Computed values

LuZrPt2Au2 (Cm, monoclinic) by DFT (PBE) -> Au–neighbour distance averaged over the 10 closest atoms 2.950 angstrom, Pt–neighbour distance averaged over the 10 closest atoms 2.934 angstrom